Simulation summary

Calculations on SrNiIrZn [#160] with DFT (r2SCAN) yield a states at the Fermi level per eV per atom of its element (Sr 4d) of 0.22, a states at the Fermi level per eV per atom of its element (Ni 3d) of 0.79, a states at the Fermi level per eV per atom of its element (Ir 5d) of 0.63 and a states at the Fermi level per eV per atom of its element (Zn 3d) of 0.017.
Calculations on C6H16N2O6P2Pb [C2/c] with r2SCAN+rVV10 yield an elastic constant (C46) of 2.5 GPa.
Calculations on La2PdZn4Si3 [#115] with DFT (r2SCAN) yield an electrons per atom (filled shells, La 5d) of 2.5, a band centre from the Fermi level (filled shells, La 5d) of -2.76 eV, an electrons per atom (filled shells, La 4f) of 0.2, a band centre from the Fermi level (filled shells, La 4f) of -1.99 eV, an electrons per atom (filled shells, Pd 4d) of 9.4 and a band centre from the Fermi level (filled shells, Pd 4d) of -3.04 eV.
Calculations on Li2GaVO4 [#2] with r2SCAN+U yield a mean Bader charge (Li) of 0.90 e, a mean Bader charge (Ga) of 1.95 e, a mean Bader charge (V) of 1.91 e and a mean Bader charge (O) of -1.42 e.
With DFT (r2SCAN), we obtain for ScPt5 [#12] a volume of 16 Å³ per atom.
Calculations on CaBi2O5 [#14] with DFT (r2SCAN) yield an electrons per atom (filled shells, Bi 6s) of 1.4, a band centre from the valence band top (filled shells, Bi 6s) of -8.76 eV, an electrons per atom (filled shells, Bi 6p) of 1.2, a band centre from the valence band top (filled shells, Bi 6p) of -3.85 eV, an electrons per atom (filled shells, O 2p) of 5.0 and a band centre from the valence band top (filled shells, O 2p) of -2.41 eV.
Calculations on C14 CaAl2 with DFT (r2SCAN) yield an absorption of a small sphere in water (400 to 700 nm) of 16 μm²/μm³ and an absorption of a small sphere in water (700 to 1350 nm) of 4.9 μm²/μm³.
Calculations on Cs6MgCl8 [#225] with r2SCAN+rVV10 yield an electrons per atom (filled shells, Cs 5p) of 6.0, a band centre from the valence band top (filled shells, Cs 5p) of -6.14 eV, an electrons per atom (filled shells, Cl 3p) of 5.8 and a band centre from the valence band top (filled shells, Cl 3p) of -0.67 eV.
With DFT (r2SCAN), we obtain for K3Cu8Te2S4 [#12] a nearest neighbours (Cu–S) of 2.25 Å, a nearest neighbours (Cu–Te) of 2.63 Å and a nearest neighbours (K–S) of 3.18 Å.
Calculations on Y2CH2 [#164] with DFT (r2SCAN) (remark: metallic, and in good metals electrons carry most of the heat) yield a bulk over shear modulus of 1.40, a longitudinal sound speed of 6.51 km/s, a transverse sound speed of 3.94 km/s, a mean sound speed of 4.35 km/s, a Debye temperature of 538 K and a minimum lattice thermal conductivity of 1.4 W/(m K).
With DFT (r2SCAN), we obtain for Ni3Pt2Si2 [C2/m] a shear modulus of 68.4 GPa, a Young's modulus of 186 GPa, a Poisson ratio of 0.36, a density of 12 g/cm³, a hydrostatic bulk modulus of 221 GPa and a universal anisotropy index of 0.43.
Calculations on LiBaPuS3 [#63] with DFT (r2SCAN) yield a volume of 25 Å³ per atom.